Simulation summary

formula; symmetry; case; method; remark; result
hydroxylated α-Al2O3 (0001) facet with bridge-bonded OH at a surface concentration of 15.3/nm²; -; "surface O atom (bonded to 2 Al, and to Cu of the adsorbate; accepting an H bond from O; 0.1 Å below the adsorbate-free surface's top heavy atom) beside the adsorbed product of the step O-H* + [Cu(iPr-amd)]2 → O-Cu2(iPr-amd)* + HiPr-amd (iPr-amd = N,N'-diisopropylacetamidinato), surface coverage 0.73 nm⁻²"; PBEsol ΔSCF on r²SCAN+rVV10 geometries; "its lab check passed, but had no case like this; the product may have lower forms"; "O 1s core ionization energy (relative to the vacuum level of the surface with no adsorbate, calibrated using one experimental peak) 533.62 eV; O 1s BE shift from the substrate signal -0.72 eV"
alpha-quartz GeO2; P3121; N on O's site next to N on O's site, charge 0, atom: Ge with 3 O at 1.75 to 1.77 Å and 1 N at 1.85 Å, 1.9 Å from the defect; HSE06 ΔSCF on r²SCAN geometries; such values missed their lab check; Ge 2p core-level shift relative to the perfect crystal 0.00 eV
MgO; Fm-3m; interstitial Al, charge +1; r2SCAN; -; "Al–O interatomic distance (3 closest O neighbours) 1.80 angstrom; harmonic aluminum–oxygen stretch constant for the 3 closest oxygen atoms 12.5 eV/Å²; dNN(Al–Mg) 2.23 angstrom; radial force constant of the shortest Al–Mg pair 15.4 eV/Å²"
hydroxylated monoclinic HfO2(-111), with 2.3 terminal OH and 2.3 bridging OH per nm²; -; "band of the antisymmetric Hf-O stretch of O bonded to three Hf and Mo (mixed with the symmetric Mo-F stretch of F bonded to Hf and Mo; the 2nd highest in wavenumber of 3 such; one mode per cell) at the reacting site after the step O-MoF5* + H2O → O-MoF4(OH)* + HF (earlier: MoF6 binds at O-H and loses F as HF), 1.3 nm² cell"; r²SCAN+rVV10; "not checked against measurements; other bonds also changed, which the equation doesn't show; the product may have lower forms"; IR intensity per cell from the dynamic dipole normal to the surface 1.7 km/mol
electron-impact cracking of Cr(CO)5(NH3) gas to Cr(CO)5⁺ + NH3 + 2e⁻; -; -; r²SCAN-D4//ωB97X-D3(BJ); "not checked against measurements; the double hybrid and the other functionals disagree; a ground state's spin is unsure"; reaction threshold energy from thermochemistry at 0 K 9.66 eV
tetragonal SrTiO3; I4/mcm; Tc on Ti's site, net spin 1 μB at charge +2 and 2 μB at charge +1; DD-r²SCAN + one-dimensional multiphonon theory with HSE06 coupling; "depends on the cell's size; may include a distortion of the host itself; from an extrapolated curve; depends on where the coupling is taken; such values missed their lab check badly, and real capture can be far faster"; direct NMP hole capture cross section, 300 K, charge state +1 9.2e-18 cm²
amorphous In-Ga-Zn oxide (In:Ga:Zn = 1:3:6); -; "Ga atom (bonded to 5 O; to 4 O without the defect; 3.28 Å from the defect) at an O vacancy (charge 0; the missing O was bonded to 1 Ga and 3 Zn; nearest metals Zn at 1.7 Å, Zn at 1.7 Å, Zn at 1.9 Å, Ga at 2.1 Å and Ga at 3.3 Å)"; LAK on r²SCAN geometries; "such values missed their lab check; a learned potential made the glass"; C_Q(⁷¹Ga) -27.3 MHz
Ta–O bond cleavage in TaO(OH)2-OTaO(OH)2 (a cluster model of Ta2O5) by HF in aqueous solution; -; 6 extra explicit H2O, [etchant] = 1 M, incoming ligand coordinates to the metal first; PBE0-D3(BJ)/SMD//B3LYP-D4; "this method missed its lab check; includes the metal's uptake of water; the metal may hold too few waters; forms with a further bridge, which can be much lower, were left out"; "Gibbs free energy of the reactant complex relative to the separated reactants at 25 °C -79.5 kJ mol⁻¹; Gibbs activation energy ΔG‡ of TS1 measured from the separate reactants (2 H transfers with formation of the Ta-F bond, 25 °C) -52.9 kJ mol⁻¹; free energy of intermediate 1 (bond not yet cleaved, new ligand other than water bound to the metal) at 25 °C with respect to the separated reactants -112.2 kJ mol⁻¹; G_rel of the 2nd TS (H transfer, 25 °C, reference: reactants at infinite separation) -71.1 kJ mol⁻¹; Gibbs free energy change at 25 °C from the separated reactants to the second intermediate, with the bond intact and a new non-water ligand on the metal center -89.6 kJ mol⁻¹; G_rel of the 3rd TS (Ta-O bond-breaking step, T = 25 °C, zero at isolated reactants) -55.1 kJ mol⁻¹"
layered hexagonal Zn0.67Mg0.33O with Zr donors on 4.17% of the cation sublattice and compensating metal-site vacancies on 4.17% of it, flat layers imposed; -; cell and ions relaxed to zero stress, single Zn28Mg16Zr2O48 SQS cell; r²SCAN+rVV10; -; "average effective coordination number of O 4.4; average bond length of O 2.028 angstrom"
aqueous oxidation of the Si-H bond of Si-H at a corner of a ten-atom cage cut from silicon and capped with H, as on a (111) face (a cluster model of silicon) by peracetic acid with HF; -; microsolvated by 3 additional waters, 1 M etchant with its components preassociated, oxidation in a single step; r²SCAN-D4/SMD//B3LYP-D4; this method missed its lab check; "Gibbs free energy of the reactant complex relative to the separated reactants at 25 °C 27.3 kJ mol⁻¹; transition-state free energy at 25 °C referenced to infinitely separated reactants (Si–O and H–O bonds formed, Si–H and O–O bonds broken, 2 H transferred) 84.7 kJ mol⁻¹; ΔG of the product complex vs. separated reactants (25 °C) -376.8 kJ mol⁻¹"
Zn2SnO4 (P4122) doped with 1.5×10^21 cm^-3 Ta on Zn sites (6.25% substitution); -; periodically repeated neutral dopants, site with 6 O neighbors and point symmetry 1, r2SCAN lattice constants of the pristine host, no SOC; HSE06 on r²SCAN geometries; not checked against measurements; "theoretical lowest min.-spin in-gap IB mean energy, E − E_VBM 0.12 eV; theoretical onset of the lowest minority-spin impurity band in the gap relative to E_VBM 0.03 eV; theoretical E_top − E_VBM of the lowest minority-spin in-gap impurity band 0.23 eV; degree of occupation of the lowest minority-spin impurity band in the forbidden gap 100 %; Ta character of the lowest minority spin in-gap impurity band 1 %; projected weight on the tantalum dopant's neighbours of the lowest minority-spin impurity band in the band gap 11 %"
ZrO2 (zirconia); P21/c; baddeleyite, a < b < c, β = 99°, uniaxial tensile stress along [001]; PBEsol; -; true tensile stress at 9.7% strain 18.0 GPa
bare Mo(110); -; "C atom (bonded to 3 H and Si; one of 3 alike) of intact adsorbed SiMe3(OMe), coverage 0.89 per nm²"; PBEsol ΔSCF on r²SCAN+rVV10 geometries; "not checked against measurements; the hole is probably overscreened in this small cell; a charge-transfer final state, so the main line may lie higher"; core-level C 1s binding-energy shift (relative to C bonded to 3 H and Si in gaseous SiMe3(OMe), after adding the adsorbate-free surface's work function) 0.19 eV
gaseous NbF4(OtBu); -; name: (tert-butoxo)tetrafluoroniobium; B2GP-PLYP-D3(BJ)//ωB97X-D3(BJ); "not checked against measurements; an electronic state is unsure"; vertical ionization potential 11.79 eV
amorphous Ga-Zn oxide (Ga:Zn = 1:1); -; Zn atom (bonded to 4 O at 1.91 to 2.15 Å), defect-free, quenched sample 3; HSE06 on r²SCAN geometries; "such values missed their lab check; a learned potential made the glass"; ⁶⁷Zn C_Q 27.3 MHz
H substituting for one Sc atom in the outermost atomic layer of Sc-terminated ScSi(010); -; axes c < a < b, H sits at the side of the vacancy, whose formation is included; RPBE on rescaled rev-vdW-DF2 geometries; the same calculation in rev-vdW-DF2 missed its lab check on pure metals; "ΔE_sub for H replacing Sc, gas-phase ½ H2 and solid Sc references 1.98 eV; E_seg (vs. equivalent site 4.8 Å deep, negative when this site is preferred) -1.06 eV"
ferroelectric orthorhombic (Pca2_1) Hf0.5Zr0.5O2(111) sandwiched between short-circuited Rh(111) electrodes; -; 6 cation planes thick, ordered alloy, fcc Rh strained to fit the film, abrupt single-domain model, polarization counted from cubic fluorite, with 1/2 O removed and 1/2 F added for each outermost cation at its top interface, polarized toward the top interface, planes counted from the interface that the polarization points away from; r²SCAN+rVV10; not checked against measurements; "mean Bader charge per cation in cation plane 1 2.59 e; mean Bader charge per cation in cation plane 2 2.67 e; mean Bader charge per cation in cation plane 3 2.67 e; mean Bader charge per cation in cation plane 4 2.67 e; mean Bader charge per cation in cation plane 5 2.67 e; mean Bader charge per cation in cation plane 6 2.49 e"
CH3CH2I* → CH3CHI* + H* on Ru(0001) precovered with 5.9 CH3/nm²; -; supercell area of 1.02 nm²; harmonic transition-state theory on optB88-vdW//rev-vdW-DF2; "the same calculation in rev-vdW-DF2 missed its lab check on clean surfaces' barriers; an adsorbed state may be short-lived; the barrier may be too high, as the path starts above the reactants' lowest state"; common logarithm of the rate constant of the back reaction in s⁻¹ per site, at 300 °C and unit coverages 6.5
Cd_W in free-standing monolayer 2H-WS2; -; -; HSE06; "the spin is unsure; such sites, shapes and spins missed their lab check"; "total spin magnetization for charge state 0 2 μ_B; total spin magnetization for charge state -1 1 μ_B"
amorphous Ga2O3; -; O atom (bonded to 3 Ga at 1.83 to 2.01 Å) (the 4th highest in coupling of 5 such), defect-free, quenched sample 6; HSE06 on r²SCAN geometries; "such values missed their lab check; a learned potential made the glass"; nuclear quadrupole coupling constant C_Q of ¹⁷O 5.13 MHz
wurtzite ZnO; P63mc; Cu on Zn's site, net spin 2 μB at charge +1 and 1 μB at charge 0; DD-r²SCAN; -; "generalized coordinate change ΔQ, charge states +1/0 1.84 amu^½ Å; largest atom displacement on changing charge state, +1/0 0.15 angstrom"
wurtzite ZnS with 33.3% Ca on the cation sublattice; -; cell and ions relaxed to zero stress, single Zn32Ca16S48 SQS cell; HSE06 on r²SCAN+rVV10 geometries; this method missed its lab check; theoretical E_gap (counting any defect levels) 3.35 eV
thermal ALD of ZrAl3 on Al-terminated D023-ZrAl3(110) from Zr(N(CH3)2)3Cp, then Al(C2H5)3; -; doses: 10 Pa for 2 s then 100 Pa for 10 s, with 5 s purges; a mean-field microkinetic model on RPBE//rev-vdW-DF2 (worse than guessing on published processes); "this model missed its lab check; the model has no sink for the precursor's carbon, so any that stays limits growth; no growth of ZrAl3, with solid C favoured; that may be false, as this functional puts deposition too far uphill"; "net Al loading per cycle at T = 200 °C 0.00 atoms/nm²; net Zr loading per cycle at T = 200 °C 0.00 atoms/nm²"
C_O with added F near the a-SiO2/a-InGaZnO4 interface; -; depth in a-InGaZnO4 = 1.7 Å, relative to interface 1; HISS; "one site in one model; the glass itself may hold the carrier; the passivant doesn't stay bonded at the defect; includes a wider rearrangement of the stack; an unsure charge correction; the same calculation in HSE06 missed its lab check"; "Fermi level above the amorphous InGaZnO4 VBM at which charge states +5 and +3 have equal formation energy 3.18 eV; Fermi level above the amorphous InGaZnO4 VBM at which charge states +3 and -1 have equal formation energy 3.53 eV"
InF3 (01-12); -; reaction In* + 3 F* + CH3SH(g) → In vacancy + InF2(SCH3)(g) + HF(g) at a top In atom (originally bonded to 6 F), 1.17 nm² supercell; RPBE//r²SCAN+rVV10; r2SCAN+rVV10 missed its lab check on which materials etch; total reaction energy per atom removed 2.88 eV
a shorted capacitor of polar (Pca21) HfO2 (111) between Ru(0001) electrodes; -; 6 cation planes thick, hcp Ru strained to fit the film, abrupt single-domain model, polarization counted from cubic fluorite, with 1 O added for each outermost cation at its top interface, polarized toward the top interface, at the interface that the polarization points toward; r²SCAN+rVV10; not checked against measurements; "distance between the film's outermost cation plane and the first electrode plane 3.47 angstrom; intralayer buckling of the electrode's 1st layer 0.19 angstrom; net Bader charge on the half of the electrode adjacent to the interface 6.70 e/nm²; average net Bader charge of the outermost O in the film -1.13 e; maximum vertical offset Δz of the film's O from its outermost cations (positive toward the electrode) 2.21 angstrom"
β-phase Si3N4 (0001) surface functionalized with NH2 at 6.0 groups/nm² and NH at 6.0 groups/nm²; -; etch step (*N)2(*NH)SiH + HF(g) + H2O(g) → (*N)2SiHF···*NH2 + H2O(g) (HF adding across the Si-N back bond (to *NH), with H2O as the proton's relay), cell area 1.50 nm²; HSE06-D3(BJ)//r²SCAN+rVV10 with a ωB97M-V cluster correction; r2SCAN+rVV10 missed its lab check on barriers; "activation energy Ea with respect to the adsorbed reactant state 1.27 eV; overall energy barrier (largest increase from any state to a subsequent one, including desorption) 1.31 eV"
the aqueous cleavage of the Si-Ge bond of SiH(GeH3)(OH)-GeH3 (a cluster model of SiGe) by water (helped by NH3); -; 3 further explicit waters, etchant at 1 mol/L, associative path; ωB97M-V/C-PCM//B3LYP-D4; "this method missed its lab check; ωB97M-V's barriers for Ge and SiGe are far above those from measured etch rates"; "free energy of activation ΔG_act (25 °C, max. rise from reactants or any prior minimum) 47.9 kJ mol⁻¹; log10 of the reaction rate per bond in 1/s from the Eyring equation at 25 °C with 1 M etchant 4.4"
gaseous Mo(vtms)(CO)3; -; name: tricarbonyl(vinyltrimethylsilane)molybdenum; ωB97M-V//ωB97X-D3(BJ); not checked against measurements; adiabatic electron affinity (anion optimises to a rearranged structure) 1.24 eV
cristobalite-like germanium diselenide; I-42d; Mo interstitial (Mo(i)); DD-RSH-CAM; "a lower state may be missing; a further charge may be stable; this method missed its lab check"; "highest stable charge state 3 e; lowest stable net charge -3 e"
layered hexagonal (held flat) Al0.75Sc0.25N with Hf on 6.25% of the cation sites and compensating vacancies on 2.08% of the cation sites; -; clamped to the wurtzite phase's (0001) plane at -3% biaxial strain, one quasi-random Al32Sc12Hf3N48 cell; LDA; not checked against measurements; total energy relative to the wurtzite-structure film 344.7 meV per formula unit
amorphous In-Zn oxide (In:Zn = 1:5); -; "Zn atom (with a share of the trapped electrons; neighbours O at 1.91 and 2.03 Å; nearest metal Zn at 2.34 Å; 2.6 Å from the defect) at interstitial H (charge -1; as a hydroxyl; nearest metals Zn at 2.3 Å, Zn at 2.3 Å, Zn at 2.6 Å, In at 2.6 Å and In at 2.6 Å)"; HSE06 ΔSCF on r²SCAN geometries; "not checked against measurements; a learned potential made the glass; metals trap two of the electrons, and in HSE06 such forms are almost never as stable as charge +1; without the cell's charged background, about 0.2 eV higher per unit of positive charge"; Zn 2p XPS binding energy shift vs. the mean over Zn atoms in the defect-free film 0.64 eV